First-principles data

formula, symmetry, case, theory, result
RuHfSr2O6, "I4/m, no. 87", "+2.4% uniaxial strain along [110], other dimensions held", PBE, mean density of states in a window of roughly ±0.2 eV centred on EF 0.288 states/eV per atom; spin polarisation near the Fermi level -98.56 %; max. atomic spin moment ms 1.404 μ_B; ΔE vs. the undeformed cell 6.544 meV per atom; longitudinal stress in uniaxial tension (+) or compression (−) 6.745 GPa
WTaS3Se, "P3m1, no. 156", +2% biaxial strain in the (0001) plane, rSCAN, mean density of states in a window of roughly ±0.2 eV centred on EF 0.403 states/eV per atom
ZnSiN2, "P-6m2, no. 187", -, LDA, mean density of states in a window of roughly ±0.2 eV centred on EF 0.272 states/eV per atom; Fermi-surface average of vF 5.269 10⁵ m/s
CrMn2AlN, P4/mmm, on the lattice of CrMn2GaN, rSCAN, mean density of states in a window of roughly ±0.2 eV centred on EF 0.599 states/eV per atom; spin polarisation near the Fermi level -16.61 %; max. atomic spin moment ms 2.491 μ_B
Pb2Si3C3Sn2, P3m1, -, r2SCAN+rVV10, mean density of states in a window of roughly ±0.2 eV centred on EF 0.299 states/eV per atom
TiZrN2, "R-3m, no. 166", +1% biaxial strain in the (0001) plane, PBEsol, mean density of states in a window of roughly ±0.2 eV centred on EF 0.396 states/eV per atom; ΔE vs. the undeformed cell 2.880 meV per atom; direction-averaged in-plane stress σip (positive for tension) 4.551 GPa
LaFePtGe2, I-4m2, -, PBE, mean density of states in a window of roughly ±0.2 eV centred on EF 0.924 states/eV per atom; spin polarisation near the Fermi level -37.79 %; max. atomic spin moment ms 2.232 μ_B
Al2NiRh, "P4/mmm, no. 123", -2.4% biaxial strain in the (001) plane, RPBE, mean density of states in a window of roughly ±0.2 eV centred on EF 0.408 states/eV per atom; Fermi-surface average of vF 4.943 10⁵ m/s; ΔE vs. the undeformed cell 6.946 meV per atom; direction-averaged in-plane stress σip (positive for tension) -3.635 GPa